Computed values

Within transition-state theory on r²SCAN+rVV10, MoF6 adsorbed on a full inhibitor layer of acetylacetone (enol) (bound by Hacac → C5H7O2* + ½ H2; 2.7 per nm²), less one molecule per cell, on bare W(110) (1.48 nm² cell) (remark: not checked against measurements; with estimated vibrations) is found to have a Arrhenius activation energy of molecular desorption (400 °C) of 3.85 eV, a log10 of the prefactor of molecular desorption in s⁻¹ (400 °C) of 16.6, a log10 of the rate constant of molecular desorption in s⁻¹ (250 °C) of -20.5, a log10 of the rate constant of molecular desorption in s⁻¹ (400 °C) of -12.2 and a log10 of the rate constant of molecular desorption in s⁻¹ (550 °C) of -7.0.
Within transition-state theory on r²SCAN+rVV10, MoO2Cl2 adsorbed on a full inhibitor layer of 1,2,4-triazole (bound by triazole + OH* → C2H2N3* + H2O; 2.7 per nm²), less one molecule per cell, on a-Al2O3 (7.2 OH/nm²) (slab cell with a surface area of 1.11 nm²) (remark: not checked against measurements; one patch of a glass that a learned potential made; the slab has a lower form; with estimated vibrations) is found to have a Arrhenius activation energy of molecular desorption (400 °C) of 1.43 eV, a log10 of the prefactor of molecular desorption in s⁻¹ (400 °C) of 17.0, a log10 of the rate constant of molecular desorption in s⁻¹ (250 °C) of 3.2, a log10 of the rate constant of molecular desorption in s⁻¹ (400 °C) of 6.3 and a log10 of the rate constant of molecular desorption in s⁻¹ (550 °C) of 8.3.
Within transition-state theory on r²SCAN+rVV10, bis(ethylcyclopentadienyl)ruthenium adsorbed on a full inhibitor layer of HCOOH (bound by HCOOH → CHO2* + ½ H2; 6.7 per nm²), less one molecule per cell, on bare (111) face of copper (slab cell with a surface area of 1.48 nm²) (remark: not checked against measurements; with estimated vibrations) is found to have a Arrhenius activation energy of molecular desorption (250 °C) of 0.85 eV, a log10 of the prefactor of molecular desorption in s⁻¹ (250 °C) of 18.2, a log10 of the rate constant of molecular desorption in s⁻¹ (150 °C) of 8.0, a log10 of the rate constant of molecular desorption in s⁻¹ (250 °C) of 10.0 and a log10 of the rate constant of molecular desorption in s⁻¹ (350 °C) of 11.3.
Dimethylbis(methylcyclopentadienyl)hafnium adsorbed on a full inhibitor layer of acetic acid (bound by AcOH + OH* → C2H3O2* + H2O; 6.7 per nm²), less one molecule per cell, on amorphous HfO2 with 6.7 OH per nm² (1.19 nm² cell) was studied in transition-state theory on optB88-vdW//r²SCAN+rVV10 (remark: not checked against measurements; one patch of a glass that a learned potential made; with estimated vibrations), where its Arrhenius activation energy of molecular desorption (250 °C) equals 0.93 eV, its log10 of the rate constant of molecular desorption in s⁻¹ (150 °C) equals 7.3, its log10 of the rate constant of molecular desorption in s⁻¹ (250 °C) equals 9.4 and its log10 of the rate constant of molecular desorption in s⁻¹ (350 °C) equals 10.8.
Within transition-state theory on rev-vdW-DF2//r²SCAN+rVV10, (cyclopentadienyl)tris(dimethylamido)hafnium adsorbed on O-terminated TiN(111) with 1 ML O on the sites of the next N layer and H on 1/3 of the O atoms (slab cell with a surface area of 0.93 nm²) (remark: not checked against measurements; crowded by its periodic images) is found to have a Arrhenius activation energy of molecular desorption (250 °C) of 1.20 eV, a log10 of the rate constant of molecular desorption in s⁻¹ (150 °C) of 7.0, a log10 of the rate constant of molecular desorption in s⁻¹ (250 °C) of 9.7, a log10 of the rate constant of molecular desorption in s⁻¹ (350 °C) of 11.6 and a log10 of the rate constant of molecular desorption in s⁻¹ (450 °C) of 12.9.
(benzene)(1,3-cyclohexadiene)ruthenium adsorbed on a full inhibitor layer of acetic acid (bound by AcOH + NH2* → C2H3O2* + NH3; 4.3 per nm²) on a-Si3N4 with 4.3 NH2/nm² and 4.3 NH/nm² (slab cell with a surface area of 1.16 nm²) was studied in transition-state theory on r²SCAN+rVV10 (remark: not checked against measurements; one patch of a glass that a learned potential made; the slab has a lower form; with estimated vibrations), where its Arrhenius activation energy of molecular desorption (250 °C) equals 0.69 eV, its log10 of the prefactor of molecular desorption in s⁻¹ (250 °C) equals 17.9, its log10 of the rate constant of molecular desorption in s⁻¹ (150 °C) equals 9.6, its log10 of the rate constant of molecular desorption in s⁻¹ (250 °C) equals 11.2 and its log10 of the rate constant of molecular desorption in s⁻¹ (350 °C) equals 12.3.
Within transition-state theory on ωB97M-V//r²SCAN+rVV10, aniline adsorbed on a-TiO2 (4.1 OH/nm²) (slab cell with a surface area of 1.46 nm²) (remark: not checked against measurements; one patch of a glass that a learned potential made) is found to have a Arrhenius activation energy of molecular desorption (250 °C) of 1.24 eV, a log10 of the rate constant of molecular desorption in s⁻¹ (150 °C) of 3.1, a log10 of the rate constant of molecular desorption in s⁻¹ (250 °C) of 5.9, a log10 of the rate constant of molecular desorption in s⁻¹ (350 °C) of 7.8 and a log10 of the rate constant of molecular desorption in s⁻¹ (450 °C) of 9.2.
Tris(acetylacetonato)ruthenium adsorbed on a full inhibitor layer of (dimethylamino)trimethylsilane (bound by SiMe3(NMe2) + H* → SiC3H9* + C2H7N; 2.8 per nm²), less one molecule per cell, on a-SiO2 (4.1 OH/nm²) (slab cell with a surface area of 1.45 nm²) was studied in transition-state theory on r²SCAN+rVV10 (remark: not checked against measurements; crowded by its periodic images; one patch of a glass that a learned potential made; the slab has a lower form; with estimated vibrations), where its Arrhenius activation energy of molecular desorption (250 °C) equals 0.73 eV, its log10 of the prefactor of molecular desorption in s⁻¹ (250 °C) equals 19.3, its log10 of the rate constant of molecular desorption in s⁻¹ (150 °C) equals 10.6 and its log10 of the rate constant of molecular desorption in s⁻¹ (250 °C) equals 12.3.
HfCl4 adsorbed on a full inhibitor layer of pyridine (bound by pyridine → C5H4N* + ½ H2; 4.6 per nm²), less one molecule per cell, on bare (110) face of molybdenum (slab cell with a surface area of 1.54 nm²) was studied in transition-state theory on rev-vdW-DF2//r²SCAN+rVV10 (remark: not checked against measurements; the inhibitors move aside, over an unknown barrier; with estimated vibrations), where its Arrhenius activation energy of molecular desorption (250 °C) equals 1.09 eV, its log10 of the rate constant of molecular desorption in s⁻¹ (150 °C) equals 4.1, its log10 of the rate constant of molecular desorption in s⁻¹ (250 °C) equals 6.6 and its log10 of the rate constant of molecular desorption in s⁻¹ (350 °C) equals 8.3.
Trichloro(cyclopentadienyl)hafnium adsorbed on a full inhibitor layer of acetylacetone (enol) (bound by Hacac → C5H7O2* + ½ H2; 2.5 per nm²) on bare Ru(0001) (1.57 nm² cell) was studied in transition-state theory on rev-vdW-DF2//r²SCAN+rVV10 (remark: not checked against measurements; with estimated vibrations), where its Arrhenius activation energy of molecular desorption (250 °C) equals 0.53 eV, its log10 of the rate constant of molecular desorption in s⁻¹ (150 °C) equals 11.5 and its log10 of the rate constant of molecular desorption in s⁻¹ (250 °C) equals 12.7.
Bis(cyclopentadienyl)cobalt adsorbed on a full inhibitor layer of (dimethylamino)trimethylsilane (bound by SiMe3(NMe2) → SiC5H14N* + ½ H2; 2.0 per nm²) on bare Co(0001) (1.47 nm² cell) was studied in transition-state theory on rev-vdW-DF2//r²SCAN+rVV10 (remark: not checked against measurements; its electronic state is in doubt; with estimated vibrations), where its Arrhenius activation energy of molecular desorption (250 °C) equals 0.53 eV, its log10 of the rate constant of molecular desorption in s⁻¹ (150 °C) equals 10.1, its log10 of the rate constant of molecular desorption in s⁻¹ (250 °C) equals 11.4 and its log10 of the rate constant of molecular desorption in s⁻¹ (350 °C) equals 12.2.
Mo(C6H6)2 adsorbed on Si(100)-(2×1), with one H on each dimer atom (1.18 nm² cell) was studied in transition-state theory on r²SCAN+rVV10 (remark: not checked against measurements; a structure isn't fully relaxed), where its Arrhenius activation energy of molecular desorption (250 °C) equals 0.48 eV, its log10 of the prefactor of molecular desorption in s⁻¹ (250 °C) equals 16.3, its log10 of the rate constant of molecular desorption in s⁻¹ (150 °C) equals 10.6, its log10 of the rate constant of molecular desorption in s⁻¹ (250 °C) equals 11.7, its log10 of the rate constant of molecular desorption in s⁻¹ (350 °C) equals 12.4 and its log10 of the rate constant of molecular desorption in s⁻¹ (450 °C) equals 12.9.